Calculated properties

Calculations on C on B's site next to S on N's site in BN (F-43m) (charge +1, spin 1/2, about C3v symmetry, nucleus: B with 4 N at 1.54 to 1.56 Å, 2.28 Å from the atom with the most spin, mean of 3 alike) with HSE06 (remark: in a test radical the isotropic part was over 25% off the all-electron value) yield an isotropic ¹¹B hyperfine coupling a of 9.47 MHz and an axial ¹¹B hyperfine coupling b (A∥ = a + 2b) of 1.02 MHz.